We ran HSE06 on Cd$_{3}$SrO$_{4}$ (space group Pm$\bar{3}$m, cubic) (at the lattice parameters of SrCa$_{3}$O$_{4}$) and found that its calculated direct band gap is 1.488 eV.
When CuRh$_{2}$Si$_{2}$ (space group P4/mbm, tetragonal) is calculated with HSE06, the formation energy is -0.75 eV atom⁻¹.
When RhTa (space group Cmcm, orthorhombic) is calculated with HSE06, the calculated VBM–CBM gap is 0.00 eV. In experiments on RhTa (phase not stated), the band gap is 0 eV (a metal, no gap).
We ran BEEF-vdW on AlIn$_{3}$As$_{2}$Sb$_{2}$ (space group Cmm2, orthorhombic) ([010] axis strained by +1%, remaining dimensions unchanged) and found that its calculated VBM–CBM gap is 0.00 eV.